First-principles data

| formula | functional | remark | std. dev. of ΔE_r per H over sites, vacancy filled from H2 gas, charge 0 when empty and +1 when filled, Fermi level at the conduction band minimum [eV] | std. dev. of ΔE_r per H over sites, vacancy filled from H2 gas, charge +2 when empty and +1 when filled, Fermi level at the conduction band minimum [eV] |
|---|---|---|---|---|
| an O vacancy holding one H in amorphous In-Ge oxide (In:Ge = 5:1) | DD-PBE0 | a learned potential made the glass; not checked against measurements | 0.31 | 0.43 |